Co1 O5 P1 Rh1 (space group C2/c, monoclinic); r2SCAN; density ρ: 5.10 g/cm3; formation energy with respect to competing phases: 32 meV per atom; cohesive energy: 5.08 eV atom⁻¹
As1 Li3 Mn2 Sn1 (space group P4mm, tetragonal); r²SCAN, by a search for non-collinear orders; total magnetic moment allowing for noncollinear order: 0.00 μB per formula unit
Fe2 O5 Sr2 (space group I4/mmm, tetragonal); r²SCAN+U; maximum local magnetic moment: 3.60 Bohr magnetons; magnetization: 0.00 T; lowest energy among non-FM spin configurations, referenced to FM: -309.9 meV per magnetic atom [experiment: Fe2 O5 Sr2 (Pnma): ordered moment = 4.5 μB (for Fe, 77 K)]
Ag1 I3 (space group R$\bar{3}$m, rhombohedral); r²SCAN+rVV10; density ρ: 5.31 g/cm3; cohesive energy: 1.98 eV atom⁻¹
C1 Co3 Sc1 (space group P6$_3$/mmc, hexagonal); r2SCAN; volume per atom: 11 Å³/atom
Ag1 F6 Ga1 Tl2 (space group R$\bar{3}$m, rhombohedral); r2SCAN; density ρ: 6.91 g/cm3; formation energy with respect to competing phases: 29 meV per atom; cohesive energy: 3.72 eV atom⁻¹
F8 Fe2 Mn3 O2 (space group P2$_1$/c, monoclinic); r²SCAN+U; calculated bandgap: 2.0 eV
Ba1 Li1 Sb1 (space group Pnma, orthorhombic); PBE; total magnetic moment per atom: 0.0 Bohr magnetons per atom
Bi1 Mg2 Rb2 Sb1 (space group P4mm, tetragonal); rev-vdW-DF2; density ρ: 4.41 g/cm3; formation energy with respect to competing phases: 2 meV per atom
Hf1 Mg1 O3 (space group R$\bar{3}$, rhombohedral); HSE06; calculated bandgap: 6.8 eV
K1 O1 Rb1 (space group F$\bar{4}$3m, cubic); HSE06; total magnetic moment per atom: 0.0 Bohr magnetons per atom
Be3 Cu1 S4 (space group Pmm2, orthorhombic); r²SCAN+rVV10; total magnetic moment per atom: 0.0 Bohr magnetons per atom